Calculated properties

formula; symmetry; case; functional; remark; result
adsorbed CH₃C layer on ZrAl₃(110) (D0₂₃ structure, Al-terminated); -; periodic surface cell of 1.47 square nanometres; r2SCAN+rVV10//rev-vdW-DF2; "not checked against measurements; the surface itself rearranges"; E_form per adsorbate (mean, 9.5 nm⁻², reference states CH₄(g), H₂(g)) 2.70 eV
NiAl; Pm3̄m, no. 221; vacancy-mediated Cd diffusion, Al-site substitutional–vacancy pair, vacancy also on the Al site; DFT-r2SCAN; "this method missed its lab check; an upper bound"; activation energy of diffusion at a fixed vacancy concentration 1.95 eV
polar Pca2₁ phase of Hf₀.₅Zr₀.₅O₂ with 3.12 cat.% Be and compensating vacancies on 1.56% of O sites; -; in-plane lattice fixed to the polar phase's (001) plane at -2% biaxial strain, most stable orientation of this phase, one Zr₁₆Hf₁₅BeO₆₃ special quasirandom structure; DFT (LDA); not checked against measurements; ΔE relative to the polar Pca2_1 film -25.2 meV per formula unit
wurtzite AlN; P6₃mc, no. 186; pair made of a Zn-for-Al substitution and an Y-for-Al substitution, most stable geometry for each charge state; DFT-r2SCAN; "its two charges lie on unlike sites or axes; not checked against measurements"; "acceptor ionization energy (-1/0) 0.73 eV; linear pressure coefficient of ε(0/-1) − E_VBM 6 meV/GPa; linear pressure coefficient of E_CBM − ε(0/-1) 36 meV/GPa"